Computed values

## Pb4S3Se (Pmmn), (100) surface, 6.3 Å film
DFT (r2SCAN) results
work function: 4.28 eV

## MgScNi(1 1 0) surface (#123), 9.0 Å film
DFT (r2SCAN) results
work function: 3.62 eV

## TiAuCuIn (F-43m), (110) surface, 4.5 Å film
DFT (PBEsol) results
work function: 4.37 eV

## TaNb4Ge3(1 0 1) surface (#140), 9.1 Å film
hybrid DFT (HSE06) results
work function: 4.11 eV

## LiYCu2P2, (10-10)-oriented film, about 14 Å thick, with Ag for the outermost Cu
hybrid DFT (HSE06) results
work function: 4.31 eV

## HfCoSi(1 0 0) surface (#129), 5.5 Å film
BEEF-vdW results
work function: 4.34 eV

## LaScSe2(11-20) surface (#166), 15.9 Å film
hybrid DFT (HSE06) results
work function: 2.60 eV

## SrIr2Si2, (100)-oriented film, about 8 Å thick (on the ordered crystal's own axes), with Co for the outermost Ir
DFT (r2SCAN) results
work function: 3.67 eV